Computed values

crystal, space group, method, volume [Å³/atom]
orthorhombic AgAu₅Ge₂, Amm2, DFT (PBEsol), 17.2